Relaxed structures from a DFT study of MoH2Cp2 adsorbed on Mo(321) precovered with 6.6 CO per nm²

They can include metastable forms and reference structures, such as a clean host or a free molecule. Learned potentials proposed many of the starting structures, and made any amorphous part.

A slab (C21H12Mo100O11), relaxed in rev-vdW-DF2 with the first 45 atoms held:
144
Lattice="13.6343 0 0 -5.9991 12.2436 0 0 0 25" pbc="T T F"
Mo 0 0 6
Mo 2.363 1.36 6
Mo 4.727 2.721 6
Mo 7.09 4.081 6
Mo 9.453 5.442 6
Mo -1.818 6.802 6
Mo 0.545 8.162 6
Mo 2.909 9.523 6
Mo 5.272 10.883 6
Mo 9.271 0.291 6.841
Mo 11.635 1.652 6.841
Mo 0.364 3.012 6.841
Mo 2.727 4.373 6.841
Mo 5.09 5.733 6.841
Mo 7.453 7.093 6.841
Mo -3.818 8.454 6.841
Mo -1.454 9.814 6.841
Mo 0.909 11.175 6.841
Mo 4.908 0.583 7.683
Mo 7.272 1.943 7.683
Mo 9.635 3.304 7.683
Mo -1.636 4.664 7.683
Mo 0.727 6.025 7.683
Mo 3.09 7.385 7.683
Mo 5.454 8.745 7.683
Mo 7.817 10.106 7.683
Mo -3.454 11.466 7.683
Mo 0.545 0.875 8.525
Mo 2.909 2.235 8.525
Mo 5.272 3.595 8.525
Mo 7.635 4.956 8.525
Mo 9.998 6.316 8.525
Mo -1.272 7.677 8.525
Mo 1.091 9.037 8.525
Mo 3.454 10.397 8.525
Mo 5.817 11.758 8.525
Mo 9.817 1.166 9.366
Mo 12.18 2.526 9.366
Mo 0.909 3.887 9.366
Mo 3.272 5.247 9.366
Mo 5.636 6.608 9.366
Mo 7.999 7.968 9.366
Mo -3.272 9.328 9.366
Mo -0.909 10.689 9.366
Mo 1.454 12.049 9.366
Mo 3.083 0.094 10.204
Mo 5.435 1.454 10.206
Mo 7.81 2.814 10.188
Mo 10.181 4.179 10.185
Mo -1.072 5.535 10.191
Mo 1.293 6.894 10.186
Mo 3.649 8.272 10.181
Mo 6.022 9.625 10.177
Mo -5.269 11.002 10.239
Mo 12.392 0.423 11.044
Mo 3.475 3.118 11.033
Mo -3.062 7.222 11.02
Mo -0.697 8.587 11.035
Mo 1.649 9.948 11.046
Mo 1.095 1.776 11.119
Mo 5.825 4.475 11.051
Mo 8.2 5.868 11.07
Mo 4.009 11.325 11.069
Mo 7.996 0.703 11.903
Mo 10.378 2.051 11.937
Mo -0.926 3.438 11.878
Mo 1.469 4.768 11.949
Mo 3.866 6.111 11.912
Mo 6.219 7.464 11.867
Mo 8.589 8.862 11.889
Mo -2.692 10.238 11.898
Mo -0.34 11.611 11.912
Mo 4.307 9.164 12.617
Mo 6.084 2.375 12.744
Mo 8.447 3.718 12.668
Mo 10.796 5.113 12.707
Mo -0.459 6.514 12.677
Mo 1.935 7.844 12.686
Mo 6.559 10.502 12.71
Mo 3.616 0.994 12.763
Mo -4.702 11.876 12.856
Mo 1.561 2.684 13.523
Mo 4.613 12.178 13.489
Mo 8.699 6.66 13.55
Mo -2.518 8.034 13.645
Mo 12.908 1.28 13.665
Mo 3.954 3.918 13.678
Mo 6.407 5.271 13.742
Mo -0.105 9.52 13.677
Mo 2.289 10.777 13.684
Mo 6.731 8.284 14.234
Mo 4.293 7.013 14.263
Mo -4.647 9.635 14.296
Mo -2.245 10.93 14.292
Mo 8.367 1.448 14.435
C 4.512 1.974 14.44
Mo 10.729 2.963 14.402
Mo -0.568 4.297 14.438
C 9.264 4.796 14.445
C -1.861 6.216 14.446
C 0.531 7.585 14.401
C 3.073 8.888 14.39
Mo 5.862 0.207 14.5
C 7.021 3.339 14.461
Mo 1.702 5.711 14.493
H 5.571 10.806 14.474
H -4.763 11.5 14.926
C 3.092 11.813 15.203
C 3.153 4.337 15.412
C -2.603 8.992 15.384
C 0.372 10.473 15.371
Mo 7.087 11.101 15.482
O 4.795 1.546 15.642
O 7.351 2.84 15.597
O 9.583 4.321 15.587
O -1.55 5.779 15.599
O 0.752 7.145 15.596
O 3.326 8.37 15.551
C 0.394 2.353 15.693
C 5.954 5.574 15.673
C -0.564 1.183 15.825
H 1.473 2.141 15.842
O 9.011 0.238 16.261
C 11.798 1.796 16.265
H 6.067 8.114 16.277
C -0.213 3.48 16.413
O 2.581 4.773 16.399
O -2.59 9.723 16.376
O 0.35 11.204 16.36
H -0.038 0.474 16.542
C 6.434 9.135 16.538
H 10.928 1.217 16.579
C 12.034 3.141 16.628
O 5.782 5.653 16.83
H 8.641 8.817 16.928
H 4.459 10.157 16.863
H 0.335 4.207 17.012
C 7.771 9.472 16.973
C 5.534 10.151 17.017
H 11.329 3.783 17.152
C 7.684 10.705 17.691
C 6.302 11.099 17.718
H -5.121 11.208 18.185
H 5.91 12.002 18.18

A slab (C21H12Mo100O11), relaxed in rev-vdW-DF2 with the first 45 atoms held:
144
Lattice="13.6343 0 0 -5.9991 12.2436 0 0 0 25" pbc="T T F"
Mo 0 0 6
Mo 2.363 1.36 6
Mo 4.727 2.721 6
Mo 7.09 4.081 6
Mo 9.453 5.442 6
Mo -1.818 6.802 6
Mo 0.545 8.162 6
Mo 2.909 9.523 6
Mo 5.272 10.883 6
Mo 9.271 0.291 6.841
Mo 11.635 1.652 6.841
Mo 0.364 3.012 6.841
Mo 2.727 4.373 6.841
Mo 5.09 5.733 6.841
Mo 7.453 7.093 6.841
Mo -3.818 8.454 6.841
Mo -1.454 9.814 6.841
Mo 0.909 11.175 6.841
Mo 4.908 0.583 7.683
Mo 7.272 1.943 7.683
Mo 9.635 3.304 7.683
Mo -1.636 4.664 7.683
Mo 0.727 6.025 7.683
Mo 3.09 7.385 7.683
Mo 5.454 8.745 7.683
Mo 7.817 10.106 7.683
Mo -3.454 11.466 7.683
Mo 0.545 0.875 8.525
Mo 2.909 2.235 8.525
Mo 5.272 3.595 8.525
Mo 7.635 4.956 8.525
Mo 9.998 6.316 8.525
Mo -1.272 7.677 8.525
Mo 1.091 9.037 8.525
Mo 3.454 10.397 8.525
Mo 5.817 11.758 8.525
Mo 9.817 1.166 9.366
Mo 12.18 2.526 9.366
Mo 0.909 3.887 9.366
Mo 3.272 5.247 9.366
Mo 5.636 6.608 9.366
Mo 7.999 7.968 9.366
Mo -3.272 9.328 9.366
Mo -0.909 10.689 9.366
Mo 1.454 12.049 9.366
Mo 3.061 0.072 10.18
Mo 5.446 1.465 10.193
Mo 7.819 2.818 10.222
Mo 10.185 4.194 10.195
Mo -1.07 5.544 10.168
Mo 1.284 6.914 10.202
Mo 3.638 8.261 10.201
Mo 6.013 9.611 10.187
Mo -5.277 10.981 10.239
Mo 3.473 3.131 11.002
Mo 4.022 11.303 11.034
Mo 12.375 0.401 11.066
Mo 1.082 1.768 11.082
Mo 5.824 4.502 11.102
Mo 8.208 5.86 11.063
Mo -3.077 7.222 11.068
Mo -0.695 8.612 11.058
Mo 1.659 9.969 11.055
Mo -0.902 3.411 11.839
Mo 8.037 0.75 11.879
Mo 1.501 4.766 11.923
Mo 3.829 6.143 11.91
Mo 6.212 7.49 11.911
Mo 8.579 8.855 11.926
Mo -2.704 10.218 11.911
Mo -0.358 11.624 11.875
Mo 10.399 2.035 11.951
Mo 3.576 0.957 12.616
Mo 4.245 9.148 12.64
Mo 6.005 2.37 12.743
Mo 8.488 3.739 12.717
Mo 10.861 5.093 12.708
Mo -0.53 6.417 12.685
Mo 1.845 7.794 12.727
Mo 6.542 10.469 12.718
Mo -4.719 11.851 12.862
Mo 1.628 2.644 13.484
Mo 2.227 10.779 13.524
Mo 6.334 5.26 13.562
Mo -2.461 8.067 13.62
Mo -0.15 9.428 13.56
Mo 4.554 12.175 13.605
Mo 12.926 1.213 13.683
Mo 3.939 3.923 13.72
Mo 8.762 6.624 13.666
Mo 6.114 0.205 14.252
C 4.281 1.919 14.34
Mo -0.342 4.174 14.285
Mo 4.212 6.981 14.347
Mo 6.681 8.307 14.291
Mo -4.548 9.708 14.316
H 5.472 10.571 14.335
Mo 10.924 3.084 14.392
C 7.076 3.438 14.393
Mo 8.184 1.526 14.514
C 9.581 4.838 14.499
Mo 1.743 5.798 14.467
C 0.068 7.514 14.46
C 2.856 9.05 14.455
Mo -2.169 11.066 14.558
H -4.985 11.547 14.874
C 9.572 0.029 15.299
O 4.489 1.1 15.371
C 3.669 4.933 15.352
C 7.744 6.476 15.413
C -3.096 7.713 15.503
O 3.19 8.467 15.535
Mo 6.898 11.168 15.451
O 7.219 2.983 15.603
O 9.706 4.271 15.646
O 0.488 7.024 15.589
C 0.565 2.304 15.674
C -0.581 10.43 15.694
H 1.617 1.989 15.811
C -0.525 1.27 15.874
O 3.329 5.781 16.216
H 5.803 8.184 16.241
O 9.01 0.37 16.341
C 11.922 2.069 16.275
C 0.12 3.55 16.318
C -2.969 10.802 16.365
C -1.304 3.428 16.515
O 7.477 6.229 16.54
C 6.174 9.206 16.518
H -0.116 0.521 16.615
H 11.041 1.63 16.744
O -3.235 7.522 16.652
O 0.032 10.158 16.668
H 4.188 10.232 16.674
H 0.765 4.223 16.888
C 5.25 10.24 16.892
H -1.917 4.166 17.032
H 8.338 8.88 17.095
C 7.469 9.535 17.065
O -3.258 10.681 17.487
C 5.967 11.21 17.615
C 7.337 10.785 17.727
H 5.546 12.119 18.038
H -5.503 11.291 18.27

A slab (C21H12Mo100O11), relaxed in rev-vdW-DF2 with the first 45 atoms held:
144
Lattice="13.6343 0 0 -5.9991 12.2436 0 0 0 25" pbc="T T F"
Mo 0 0 6
Mo 2.363 1.36 6
Mo 4.727 2.721 6
Mo 7.09 4.081 6
Mo 9.453 5.442 6
Mo -1.818 6.802 6
Mo 0.545 8.162 6
Mo 2.909 9.523 6
Mo 5.272 10.883 6
Mo 9.271 0.291 6.841
Mo 11.635 1.652 6.841
Mo 0.364 3.012 6.841
Mo 2.727 4.373 6.841
Mo 5.09 5.733 6.841
Mo 7.453 7.093 6.841
Mo -3.818 8.454 6.841
Mo -1.454 9.814 6.841
Mo 0.909 11.175 6.841
Mo 4.908 0.583 7.683
Mo 7.272 1.943 7.683
Mo 9.635 3.304 7.683
Mo -1.636 4.664 7.683
Mo 0.727 6.025 7.683
Mo 3.09 7.385 7.683
Mo 5.454 8.745 7.683
Mo 7.817 10.106 7.683
Mo -3.454 11.466 7.683
Mo 0.545 0.875 8.525
Mo 2.909 2.235 8.525
Mo 5.272 3.595 8.525
Mo 7.635 4.956 8.525
Mo 9.998 6.316 8.525
Mo -1.272 7.677 8.525
Mo 1.091 9.037 8.525
Mo 3.454 10.397 8.525
Mo 5.817 11.758 8.525
Mo 9.817 1.166 9.366
Mo 12.18 2.526 9.366
Mo 0.909 3.887 9.366
Mo 3.272 5.247 9.366
Mo 5.636 6.608 9.366
Mo 7.999 7.968 9.366
Mo -3.272 9.328 9.366
Mo -0.909 10.689 9.366
Mo 1.454 12.049 9.366
Mo 7.813 2.8 10.127
Mo 3.085 0.101 10.227
Mo 5.431 1.457 10.213
Mo 10.186 4.184 10.177
Mo -1.086 5.539 10.203
Mo 1.29 6.9 10.186
Mo 3.66 8.272 10.187
Mo 6.026 9.626 10.181
Mo -5.266 10.997 10.251
Mo 3.469 3.126 11.047
Mo 5.818 4.478 11.038
Mo 8.209 5.858 11.013
Mo -3.081 7.207 11.048
Mo -0.707 8.58 11.033
Mo 1.645 9.94 11.037
Mo 12.398 0.418 11.05
Mo 1.101 1.776 11.12
Mo 4.009 11.327 11.079
Mo 7.997 0.69 11.909
Mo 10.396 2.045 11.882
Mo -0.918 3.447 11.868
Mo 1.465 4.779 11.937
Mo 3.832 6.131 11.91
Mo 6.224 7.446 11.926
Mo 8.582 8.846 11.921
Mo -2.693 10.244 11.914
Mo -0.318 11.592 11.9
Mo 8.386 3.672 12.575
Mo 4.305 9.188 12.616
Mo 6.131 2.355 12.66
Mo -0.456 6.507 12.699
Mo 1.938 7.87 12.685
Mo 6.551 10.498 12.729
Mo 3.648 1.008 12.808
Mo 10.752 5.102 12.769
Mo -4.712 11.889 12.869
Mo 1.552 2.715 13.533
Mo 4.568 12.218 13.5
Mo 6.391 5.297 13.575
Mo -2.525 8.02 13.633
Mo 12.929 1.285 13.652
Mo 4.021 3.886 13.673
Mo 8.704 6.558 13.721
Mo -0.113 9.491 13.672
Mo 2.26 10.811 13.698
Mo -2.215 10.946 14.247
Mo 10.78 2.918 14.321
Mo 6.732 8.369 14.287
Mo -4.599 9.662 14.319
Mo 8.511 1.551 14.418
C 4.847 2.096 14.417
C 9.015 4.446 14.374
Mo 4.242 7.053 14.38
C 0.53 7.561 14.407
C 3.062 8.96 14.394
Mo 5.921 0.234 14.492
Mo -0.633 4.304 14.459
Mo 1.752 5.707 14.455
C -1.899 6.219 14.471
H 5.535 10.814 14.461
H -4.773 11.487 14.98
C 2.982 4.094 15.312
C 5.401 5.382 15.285
C 2.89 11.87 15.266
C 0.194 10.434 15.402
O 9.106 3.638 15.454
C -2.639 8.824 15.485
Mo 7.044 11.11 15.498
O 5.098 1.683 15.643
O -1.58 5.786 15.627
C 8.137 6.655 15.644
O 0.77 7.109 15.59
O 3.281 8.461 15.567
C 0.334 2.366 15.684
C 13.004 1.192 15.818
H 1.404 2.139 15.854
C 11.719 1.82 16.218
O 8.896 0.325 16.302
O 2.449 4.543 16.317
O 4.919 5.93 16.273
H 5.989 8.181 16.332
C -0.275 3.486 16.418
O 0.193 11.156 16.393
H -0.12 0.527 16.577
H 10.863 1.246 16.572
C 11.966 3.168 16.588
C 6.343 9.206 16.594
O -2.641 9.088 16.651
O 8 6.544 16.803
H 4.354 10.235 16.793
H 0.269 4.217 17.015
C 5.421 10.236 16.995
H 11.252 3.816 17.097
H 8.533 8.917 17.11
C 7.653 9.554 17.096
C 6.152 11.204 17.708
C 7.53 10.806 17.765
H 5.739 12.117 18.129
H -5.302 11.327 18.284

A slab (C21H12Mo100O11), relaxed in rev-vdW-DF2 with the first 45 atoms held:
144
Lattice="13.6343 0 0 -5.9991 12.2436 0 0 0 25" pbc="T T F"
Mo 0 0 6
Mo 2.363 1.36 6
Mo 4.727 2.721 6
Mo 7.09 4.081 6
Mo 9.453 5.442 6
Mo -1.818 6.802 6
Mo 0.545 8.162 6
Mo 2.909 9.523 6
Mo 5.272 10.883 6
Mo 9.271 0.291 6.841
Mo 11.635 1.652 6.841
Mo 0.364 3.012 6.841
Mo 2.727 4.373 6.841
Mo 5.09 5.733 6.841
Mo 7.453 7.093 6.841
Mo -3.818 8.454 6.841
Mo -1.454 9.814 6.841
Mo 0.909 11.175 6.841
Mo 4.908 0.583 7.683
Mo 7.272 1.943 7.683
Mo 9.635 3.304 7.683
Mo -1.636 4.664 7.683
Mo 0.727 6.025 7.683
Mo 3.09 7.385 7.683
Mo 5.454 8.745 7.683
Mo 7.817 10.106 7.683
Mo -3.454 11.466 7.683
Mo 0.545 0.875 8.525
Mo 2.909 2.235 8.525
Mo 5.272 3.595 8.525
Mo 7.635 4.956 8.525
Mo 9.998 6.316 8.525
Mo -1.272 7.677 8.525
Mo 1.091 9.037 8.525
Mo 3.454 10.397 8.525
Mo 5.817 11.758 8.525
Mo 9.817 1.166 9.366
Mo 12.18 2.526 9.366
Mo 0.909 3.887 9.366
Mo 3.272 5.247 9.366
Mo 5.636 6.608 9.366
Mo 7.999 7.968 9.366
Mo -3.272 9.328 9.366
Mo -0.909 10.689 9.366
Mo 1.454 12.049 9.366
Mo 3.079 0.088 10.202
Mo 5.441 1.458 10.196
Mo 7.812 2.815 10.193
Mo 10.18 4.19 10.194
Mo -1.071 5.53 10.171
Mo 1.286 6.899 10.194
Mo 3.633 8.268 10.206
Mo 6.014 9.62 10.184
Mo -5.265 10.995 10.238
Mo 12.387 0.416 11.043
Mo 3.473 3.13 11.024
Mo 5.824 4.486 11.046
Mo -3.068 7.23 11.041
Mo -0.699 8.588 11.017
Mo 1.095 1.773 11.106
Mo 8.202 5.872 11.071
Mo 1.643 9.949 11.071
Mo 4.008 11.314 11.065
Mo 7.997 0.708 11.903
Mo -0.912 3.418 11.851
Mo 1.486 4.777 11.929
Mo 3.86 6.134 11.913
Mo 6.23 7.479 11.879
Mo 8.587 8.875 11.891
Mo -2.682 10.21 11.892
Mo -0.351 11.623 11.896
Mo 10.37 2.035 11.952
Mo 3.626 0.994 12.722
Mo 6.054 2.411 12.726
Mo 8.44 3.724 12.675
Mo 10.822 5.071 12.695
Mo -0.551 6.443 12.672
Mo 1.838 7.82 12.743
Mo 4.284 9.16 12.658
Mo 6.57 10.477 12.711
Mo -4.713 11.88 12.852
Mo 1.607 2.684 13.526
Mo 4.62 12.166 13.524
Mo 8.778 6.671 13.554
Mo -2.472 8.004 13.597
Mo 2.262 10.755 13.649
Mo 12.887 1.244 13.681
Mo 3.95 3.966 13.669
Mo 6.415 5.309 13.727
Mo -0.148 9.524 13.709
Mo 6.75 8.316 14.238
Mo -0.394 4.174 14.312
Mo 4.266 7.028 14.26
Mo -4.536 9.688 14.306
Mo 8.296 1.445 14.44
C 4.419 1.981 14.426
Mo 10.813 3.097 14.387
C 2.95 8.841 14.395
H 5.572 10.701 14.421
Mo -2.234 10.958 14.36
Mo 5.941 0.245 14.45
C 7.027 3.377 14.456
C 9.332 4.847 14.465
Mo 1.652 5.771 14.491
C 0.037 7.516 14.451
H -4.828 11.543 14.888
C 3.277 11.906 15.117
C 3.237 4.543 15.411
C -3.238 7.464 15.386
C 0.249 10.494 15.42
Mo 7.049 11.137 15.461
O 4.744 1.506 15.595
O 7.311 2.873 15.601
O 9.599 4.325 15.603
O 0.413 7 15.591
O 3.204 8.316 15.56
C 0.526 2.368 15.731
C 6.097 5.654 15.677
C -0.483 1.249 15.839
H 1.595 2.134 15.895
O 8.967 0.3 16.179
C 11.88 1.934 16.166
H 5.959 8.169 16.236
C -2.742 10.283 16.199
C -0.055 3.551 16.37
O 2.7 4.991 16.414
O 0.385 11.227 16.389
H 11.006 1.399 16.545
C -1.475 3.319 16.476
O -3.445 7.146 16.5
C 6.336 9.181 16.514
H -0.059 0.507 16.582
H 4.359 10.228 16.734
O 5.994 5.738 16.84
C 5.426 10.214 16.934
H 11.481 3.971 17.027
H 0.498 4.279 16.962
H 8.51 8.827 17.031
C 7.651 9.496 17.02
O -2.883 9.99 17.319
C 7.549 10.74 17.704
C 6.173 11.165 17.652
H 5.771 12.076 18.091
H -5.272 11.233 18.233
